With PBEsol, we obtain for a neutral oxygen vacancy (next to 1 Hf and 1 Ti) in Ti2HfBa3O9 [#35] (30-atom host supercell, chemical potentials taken from the elemental phases) a ΔEf of 6.1 eV.

Calculations on tungsten incorporated on the tantalum sublattice in TaVC2 [#141] (1 in every 8 substituted) with PBE yield an average DOS within approximately ±0.4 eV of the Fermi level of 0.513 states/eV per atom.